| compound | space group | theory | absorptive part of the interband relative permittivity at 0.5 eV | absorptive part of the interband relative permittivity at 0.75 eV | absorptive part of the interband relative permittivity at 1 eV | absorptive part of the interband relative permittivity at 1.25 eV | absorptive part of the interband relative permittivity at 1.5 eV | absorptive part of the interband relative permittivity at 2 eV |
|---|---|---|---|---|---|---|---|---|
| Ni2Zr2As3 | C2/m, No. 12 | DFT (r2SCAN) | 55 | 42 | 37 | 27 | 22 | 17 |